First-principles data

* monoclinic Hf₀.₅Zr₀.₅O₂ (P21/c) alloyed with Ge at 6.25% of the metal sites, no applied stress, one SQS realization with cell contents Hf₁₅Zr₁₅Ge₂O₆₄: r2SCAN+rVV10 mean atomic charge of Ge from Bader analysis 2.52 e, mean atomic charge of Hf from Bader analysis 2.72 e, mean atomic charge of Zr from Bader analysis 2.69 e, mean atomic charge of O from Bader analysis -1.35 e
* tetragonal (P42/nmc) ZrO2 with Ge on 6.25% of the cation sites, clamped to the polar phase's (001) plane at -1% biaxial strain, in its own lowest orientation, one quasi-random Zr30Ge2O64 cell: r2SCAN+rVV10 mean atomic charge of Ge from Bader analysis 2.49 e, mean atomic charge of Zr from Bader analysis 2.69 e, mean atomic charge of O from Bader analysis -1.34 e